Calculated properties

Task: estimate the PBEsol result for a (11-20)-oriented rhombohedral Be<sub>3</sub>HgS<sub>2</sub>Se<sub>2</sub> surface (space group R3m) (thickness t = 7.3 Å).
Answer: mean distance to the nearest neighbour 2.157 Å, distance between the film's outermost nuclei 7.039 Å and shortest distance between two atoms 2.020 Å

Task: estimate the PBEsol result for a (11-20)-oriented rhombohedral Pb<sub>2</sub>SeTe surface (space group R-3m) (thickness t = 6.7 Å).
Answer: mean distance to the nearest neighbour 3.021 Å, distance between the film's outermost nuclei 4.530 Å and shortest distance between two atoms 2.961 Å